Simulation summary

1. β-Si$_3$N$_4$(0001) (θ_F = 6.0 nm⁻², θ_NH = 6.0 nm⁻²), ligand transfer F* + HBr → Br* + HF, which hands Br to a top Si atom (originally bonded to 3 N and 1 F), 1.50 nm² cell: HSE06-D3(BJ)//r²SCAN+rVV10 (remark: not checked against measurements) E$_{ads}$ before reaction (negative = bound) -0.29 eV, energy of the separated products relative to the separated reactants 0.50 eV, energy of reaction from the isolated reactants to the adsorbed products, without desorption 0.30 eV, ΔE$_{des}$ of the gaseous product 0.20 eV
2. H-covered Si(111), reaction GeH3SiH3(g) + H* → GeH3* + SiH4(g) (exchange with a surface group; the molecule's Ge atom gives one of its own H atoms to the leaving group, and takes the surface's) at a surface Si atom, 1.15 nm² cell: HSE06-D3(BJ)//r²SCAN+rVV10 with a CCSD(T) cluster correction (remark: not checked against measurements) adsorption energy E$_{ads}$ of the reactant (negative = exothermic) -0.31 eV, E$_{rxn}$ (non-interacting reactants to non-interacting products) -0.42 eV, E(adsorbed products before desorption) − E(separated reactants) -0.63 eV, volatile by-product desorption energy 0.21 eV